Computed values

Si$_8$GeC$_3$ in Pm, no. 6; DFT (PBEsol); average C nearest-neighbor distance: 1.565 Å; average Ge nearest-neighbor distance: 1.987 Å